First-principles data

[DFT (r2SCAN)] ferroelectric LiNbO3 (space group R3c), Pb substituting for Nb, 1 in 8: net magnetic moment of the simulation cell (spin only) = 1 μB, maximum local spin moment = 0.179 μB
[PBEsol+D3] ordered InP₀.₈₇₅Sb₀.₁₂₅ (space group R3m), Va_In⁰ (site 7 of 8), calculated in a cell of 48 atoms (remark: doubtful): net magnetic moment of the simulation cell (spin only) = 0.001 μB, maximum local spin moment = 0.000 μB
[SCAN+rVV10] In7NP6 (space group Imm2), neutral In vacancy (site 4 of 4), 28-atom cell (remark: doubtful: the moment doesn't fit the electron count, so bands are partly filled on this k-mesh): net magnetic moment of the simulation cell (spin only) = 1.111 μB, maximum local spin moment = 0.445 μB
[r²SCAN+rVV10] double perovskite Ba₂YSbO₆, Sn_Sb, on 1 of 4 sublattice sites (remark: doubtful): net magnetic moment of the simulation cell (spin only) = 0.330 μB, maximum local spin moment = 0.030 μB
[DFT (r2SCAN)] Ca₃SiO (space group Imma), Ti_Ca (11-fold site), x_Ti = 8.33% (remark: doubtful: the moment doesn't fit the electron count, so bands are partly filled on this k-mesh): net magnetic moment of the simulation cell (spin only) = 1.778 μB, maximum local spin moment = 1.083 μB
[DFT (r2SCAN)] ordered Sc₀.₅In₀.₂₅Al₀.₂₅N (space group P4mm), Pb_Sc (site 2 of 2), on 1 of 8 sublattice sites (remark: doubtful: the moment doesn't fit the electron count, so bands are partly filled on this k-mesh): net magnetic moment of the simulation cell (spin only) = 0.750 μB, maximum local spin moment = 0.147 μB
[TASK] wolframite-type InNbO₄, Mo_In, on 1 of 4 sublattice sites: net magnetic moment of the simulation cell (spin only) = 3 μB, maximum local spin moment = 2.551 μB
[DFT (r2SCAN)] antifluorite Mg2Ge (space group Fm-3m), Co substituting for Mg, 1 in 32: net magnetic moment of the simulation cell (spin only) = 3 μB, maximum local spin moment = 2.269 μB
[r²SCAN+rVV10] Mg7CoGe6O21 (space group R-3), middle pair: net magnetic moment of the simulation cell (spin only) = 10 μB, maximum local spin moment = 3.231 μB
[DFT-PBEsol] CdZn3S2Se2 (space group Amm2), As substituting for S (next to 2 Cd and 2 Zn), 12.5% As (remark: doubtful): net magnetic moment of the simulation cell (spin only) = 0.317 μB, maximum local spin moment = 0.064 μB
[AM05] ordered Sc₀.₃₇₅In₀.₂₅Al₀.₃₇₅N (space group P2/m), Nᵢ⁰, calculated in a cell of 32 atoms (remark: doubtful: the moment doesn't fit the electron count, so bands are partly filled on this k-mesh): net magnetic moment of the simulation cell (spin only) = 0.695 μB, maximum local spin moment = 0.157 μB
[DFT-PBEsol] Hf₂MnIr (space group Fm3̄m), Ni_Ir, on 1 of 8 sublattice sites (remark: doubtful): net magnetic moment of the simulation cell (spin only) = 0.831 μB, maximum local spin moment = 0.321 μB
[r²SCAN+D3(BJ)-ATM] InVO₄-III, Ga_V, on 1 of 6 sublattice sites: net magnetic moment of the simulation cell (spin only) = 2 μB, maximum local spin moment = 0.801 μB
[optPBE-vdW] CsLaIn2I6 (space group R3), Cd substituting for In (site 1 of 2), 12.5% Cd (remark: doubtful: the moment doesn't fit the electron count, so bands are partly filled on this k-mesh): net magnetic moment of the simulation cell (spin only) = 0.781 μB, maximum local spin moment = 0.212 μB
[r²SCAN+D3(BJ)] TiSi₂C₃ (space group Cm), Ga_Si (site 1 of 4), on 1 of 16 sublattice sites: net magnetic moment of the simulation cell (spin only) = 1 μB, maximum local spin moment = 0.316 μB
[DFT-PBEsol] FrOsF₆ (space group R3̄), Va_F⁰, calculated in a cell of 24 atoms: net magnetic moment of the simulation cell (spin only) = 10 μB
[TASK] ScMnF₅ (space group C2/c), In_Mn, on 1 of 4 sublattice sites: net magnetic moment of the simulation cell (spin only) = 16 μB, maximum local spin moment = 4.706 μB
[DFT-PBEsol] SrZrO3 (space group C2/m), neutral Zr vacancy, 40-atom cell: net magnetic moment of the simulation cell (spin only) = 4 μB, maximum local spin moment = 0.941 μB
[HISS] Nb₃MnSe₆ (space group P6₃22), Sb_Nb (site 2 of 2), on 1 of 12 sublattice sites: net magnetic moment of the simulation cell (spin only) = 18.02 μB, maximum local spin moment = 4.451 μB
[DFT-PBEsol] RbLiTe (space group P4/nmm), Ba substituting for Rb, 1 in 16 (remark: doubtful): net magnetic moment of the simulation cell (spin only) = 0.250 μB, maximum local spin moment = 0.060 μB
[r²SCAN+D3(BJ)-ATM] Ba₃SrNb₂O₉ (space group P3̄m1), Hf_Nb, on 1 of 4 sublattice sites: net magnetic moment of the simulation cell (spin only) = 1 μB, maximum local spin moment = 0.297 μB
[HSEsol] ZnInAsTe (space group R3m), Bi_Te, on 1 of 7 sublattice sites (remark: doubtful): net magnetic moment of the simulation cell (spin only) = 1.001 μB
[OFR2] MgTlF3 (space group Pm-3m), Zn substituting for Tl, 1 in 8: net magnetic moment of the simulation cell (spin only) = 1 μB, maximum local spin moment = 0.405 μB
[PBEsol+U] tetragonal SrTiO₃, N_O (6-fold site), x_N = 16.7%: net magnetic moment of the simulation cell (spin only) = 1 μB, maximum local spin moment = 0.562 μB
[DFT (r2SCAN)] chalcopyrite CuBSe₂ (space group I4̄2d), Fe_B, on 1 of 10 sublattice sites: net magnetic moment of the simulation cell (spin only) = 5 μB, maximum local spin moment = 3.501 μB
[DFT-PBEsol] ordered Ge₀.₄₃₇₅Si₀.₅₆₂₅ (space group Cm), Va_Si⁰ (site 1 of 9), calculated in a cell of 48 atoms (remark: doubtful): net magnetic moment of the simulation cell (spin only) = 0.500 μB, maximum local spin moment = 0.117 μB
[DFT-PBEsol] rock-salt CdS, Er_Cd, on 1 of 16 sublattice sites (remark: doubtful): net magnetic moment of the simulation cell (spin only) = 2.332 μB, maximum local spin moment = 2.479 μB
[hybrid DFT (HSE06)] CrPd₉Au₂ (space group P4/mmm), Zn_Au, on 1 of 4 sublattice sites (remark: not the ground state; doubtful): net magnetic moment of the simulation cell (spin only) = 9.933 μB
[DFT (r2SCAN)] BaTl₂Cr₂O₈ (space group R3̄m), Baᵢ⁰, calculated in a cell of 26 atoms: net magnetic moment of the simulation cell (spin only) = 2 μB, maximum local spin moment = 0.799 μB
[DFT (r2SCAN)] galena (PbS) (space group Fm-3m), Rh substituting for Pb, 1 in 16 (remark: doubtful): net magnetic moment of the simulation cell (spin only) = 1 μB, maximum local spin moment = 0.604 μB
[DFT (r2SCAN)] PbSnS₂ (space group R3̄m), Pb_S⁰ (next to 6 Pb), calculated in a cell of 32 atoms (remark: doubtful): net magnetic moment of the simulation cell (spin only) = 0.415 μB, maximum local spin moment = 0.055 μB
[DFT (LDA)] Ruddlesden-Popper Sr2TiO4 (space group I4/mmm), Ru substituting for Ti, 1 in 5: net magnetic moment of the simulation cell (spin only) = 2 μB, maximum local spin moment = 1.298 μB